Compound  Space group  Case  Functional  ΔE vs. the undeformed cell [meV per atom]  Average in-plane stress (tensile positive) [GPa]
AlBAs2  R3m  -2% equibiaxial strain in (0001)  DFT (PBEsol)  9.435  -4.132